First-principles data

α-cristobalite SiO2(101) surface with 4.9 single silanol groups/nm², reaction O-Zr(NEtMe)3* → O-ZrH(NEtMe)2* + MeN=CHMe (β-hydride elimination; following O-H* + Zr(NEtMe)4 → O-Zr(NEtMe)3* + HNEtMe; the grafted Zr is bonded to one O and one OH of the surface), 1.63 nm² surface cell by r²SCAN+rVV10 (remark: not checked against measurements) => activation barrier 1.54 eV, reverse barrier (from the adsorbed products) 0.25 eV, overall barrier (largest rise from any state to a later one, desorption included) 2.38 eV